Computed values

formula & system & method & remark & result \\
\hline
reaction Ru(Me-amd)* + H* → Ru* + HMe-amd* on Ru(10-11) & HMe-amd: N,N'-dimethylacetamidine, Me-amd: N,N'-dimethylacetamidinate & r²SCAN+rVV10//rev-vdW-DF2 & this method puts whole depositions too far uphill & reaction energy with each species adsorbed separately 0.25 eV \\
the reaction acac* + H2O2* → Hacac* + OOH* on Rh(111) & Hacac: acetylacetone (enol), acac: acetylacetonate & optB88-vdW//rev-vdW-DF2 & not checked against measurements; a bond is so stretched that an adsorbate may be little more than its pieces & reaction energy with each species adsorbed separately -0.13 eV \\
elementary step *AlH2(N(CH3)3) → *AlH2 + *N(CH3)3 on the (110) surface of molybdenum & - & optB88-vdW//rev-vdW-DF2 & this method puts whole depositions too far uphill & reaction energy with each species adsorbed separately 0.42 eV \\
amorphous SiO2 surface with an OH density of 4.1 nm⁻² & reaction O-H* + O-HfBr3* → (O)2HfBr2* + HBr (later ligand exchange; following O-H* + HfBr4 → O-HfBr3* + HBr; the grafted Hf is bonded to one O and one OH of the surface), 1.45 nm² slab cell & RPBE//r²SCAN+rVV10 & not checked against measurements; one patch of a glass that a learned potential made & reaction energy ΔE_r to the isolated products 0.40 eV; E_rxn to the isolated products, best site sampled 0.10 eV; reaction energy ΔE before by-product desorption, products adsorbed 0.53 eV; E_des (product) -0.13 eV \\
the reaction TaF5* + Al* → TaF4* + AlF* on Al-terminated Al3Ta(110) & - & rev-vdW-DF2 & this method puts whole depositions too far uphill & reaction energy with each species adsorbed separately 0.10 eV \\
SiH3CH2CHCH2* → SiH2CH2CHCH2* + H* on Co/Si-terminated CoSi(100) & - & r²SCAN+rVV10//rev-vdW-DF2 & not checked against measurements; the slab's lower magnetic state isn't used & reaction energy with each species adsorbed separately -0.59 eV \\
MoO(NH)(OH)Cl2_ads → MoO(NH)Cl2_ads + OH_ads on Mo2N(001) (β phase, Mo/N surface termination) & - & rev-vdW-DF2 & this method puts whole depositions too far uphill & reaction energy with each species adsorbed separately -0.35 eV \\
a-WO3 with 4.1 OH/nm² (W native oxide model) & reaction O-H* + Si(nPr)(OMe)3 → O-Si(nPr)(OMe)2* + MeOH (Si(nPr)(OMe)3 = trimethoxy(propyl)silane), lateral cell area: 1.46 nm² & HSE06-D3(BJ)//r²SCAN+rVV10 & not checked against measurements; one patch of a glass that a learned potential made & reaction energy with the products still adsorbed, referenced to the separated reactants -1.58 eV; reaction energy between isolated reactants and isolated products -0.82 eV; reaction energy from the separated reactants to the separated products, with the surface annealed -0.99 eV; byproduct desorption energy, E_des 0.76 eV \\